Compound, Space group, Case, Theory, Remark, Result
K₄SeSO₆, P3m1, -3% biaxial strain in the (0001) plane, BLYP, -, calculated smallest direct gap 4.643 eV
ScRuGa, Cmcm, -, MACE-MPA-0 (machine-learned potential), -, volume 17.2 Å³ per atom
FrLaS₂, P6₃/mmc, -, LAK, doubtful: it includes the strain energy of another functional's geometry, energy of formation -2.19 eV per atom
ordered Cd₀.₂₅Hg₀.₂₅Zn₀.₅Te, Amm2, -, DFT (PBEsol), -, transverse speed of sound in a polycrystal 1.685 km/s; elastic Debye temperature 179.0 K
MgS₂, Pa3̄, -2% biaxial strain in the (001) plane, r2SCAN meta-GGA, -, "energy relative to the unstrained cell 7.265 meV/atom; mean in-plane stress, positive in tension -3.125 GPa"
Pt3Rh, Pm-3m, at 2 GPa, HSE06 hybrid DFT, -, calculated band gap 0.00 eV
VNbMoP₃, R3, -, PET-MAD-S 1.6 (machine-learned potential), -, energy of formation -0.89 eV per atom
LaPdO₄, P1̄, -, DFT (PBEsol), -, volume 13.7 Å³ per atom
ordered ZnGe₀.₅Si₀.₅N₂, I4̄2m, -, DFT (PBEsol), without LO-TO splitting, top optical phonon 782 cm⁻¹
ordered In₀.₆Ga₀.₂Al₀.₂P, Cm, -, r²SCAN-L, -, mean electron mass 0.12 electron masses
SrPt₂As₂, I4/mmm, -, r2SCAN meta-GGA, -, resistivity at 300 K 28.0 μΩ cm
Hg₃STe₂, Imm2, -, DFT (PBEsol), without LO-TO splitting, top optical phonon 244 cm⁻¹